Task: estimate the LDA result for a neutral Ga vacancy (site 2 of 6) in Ga6Al2As3Sb5 (Pm) (32-atom cell, from the pure elements) (remark: doubtful: it includes the strain energy of another functional's geometry).
Answer: formation energy E$_f$ 2.33 eV